First-principles data

Compound & Symmetry & Case & Theory & Enthalpy difference with respect to the P3m1 structure [meV/atom] \\
\hline
ScBN2 & Pna21 & at 5 GPa & PET-OMAD-S (machine-learned potential) & -485.1 \\
ordered ZnS$_{0.5}$Se$_{0.5}$ & R3m & at 3 GPa & Stillinger-Weber (force field) & 4.15 \\